## LiIrF5 (space group C2/c)
r2SCAN results
heat of formation: -2.1 eV/atom

## Sc5S2 (space group C2/c)
r2SCAN results
heat of formation: -1.1 eV/atom

## Ti4CrC4 (space group I4/m)
r2SCAN results
heat of formation: -0.8 eV/atom

## KScSiO4 (space group P31c)
r2SCAN results
heat of formation: -3.1 eV/atom

## CoAlF5 (space group Immm)
HSE06 results
heat of formation: -3.2 eV/atom

## franklinite (ZnFe2O4)
r2SCAN+U results
heat of formation: -1.7 eV/atom
experiment: formation enthalpy = -1171.6 kJ/mol, or -1.7347 eV/atom (298 K)

## CaNiSi3 (space group I4mm)
r2SCAN results
heat of formation: -0.5 eV/atom

## MgZn7O8 (space group Cm)
r2SCAN results
heat of formation: -1.8 eV/atom